First-principles data

cubic YSn3Sb4 (Pm-3m)
functional: AM05
remark: doubtful: the cell and its end members may not have kept one structure
energy of mixing from SnSb and YSb in the Fm-3m structure: 96.25 meV/atom